{"compound": "Pt5S4Se3Te3", "space_group": "#156", "method": "r2SCAN+D3(BJ)-ATM", "remark": "doubtful: the average over energy may be far from the value at the Fermi level itself, and can even change the other way", "density of electronic states g(E) within roughly 0.4 eV on either side of the Fermi level [states/eV per atom]": 0.223}